DFT results

compound, space group, functional, net spin moment [Bohr magnetons per atom]
Y2AsO, "Pmmn, no. 59", r2SCAN, 0.00
huttonite (ThSiO4), -, r2SCAN+rVV10, 0.00